- HfPtSe3Te (P3m1), under -1% of biaxial strain in the (0001) plane: PBEsol DOS within ~0.4 eV of EF 0.234 states/eV per atom
- rock-salt InN (Fm-3m), Si substituting for N, 25% Si: PBE (remark: doubtful) DOS within ~0.4 eV of EF 0.477 states/eV per atom
- CGe₂Si₂Sn (Imm2, no. 44): LDA DOS within ~0.4 eV of EF 0.198 states/eV per atom
- N₃NbTa₂ (P6̄2c, no. 190), neutral Ta on the Nb site, supercell size: 36 atoms: r2SCAN DOS within ~0.4 eV of EF 0.099 states/eV per atom
- Ir₂NiRuSi₈ (Cmmm, no. 65): optB88-vdW DOS within ~0.4 eV of EF 0.362 states/eV per atom
- TiVMo6N8 (P-3m1): PBEsol DOS within ~0.4 eV of EF 0.465 states/eV per atom
- NbO₆Sr₂Ti (P4/mmm, no. 123): PBEsol+U DOS within ~0.4 eV of EF 0.216 states/eV per atom
- NbS₂Se₂W (P3m1, no. 156), Bi-on-W substitution, 1 in every 4 substituted: GFN1-xTB (tight binding) (remark: doubtful: it relaxed to a cell whose proportions differ from the given one's by over 8%) DOS within ~0.4 eV of EF 0.668 states/eV per atom